Calculated properties

Ru (space group P63/mmc), ordered alloy with Al on 1 of 16 Ru sites, neutral Ru15Al cell of symmetry P-6m2 by r²SCAN (remark: good to about 1 Å³) → ΔV per Al atom vs. the undoped host 0.7 Å^3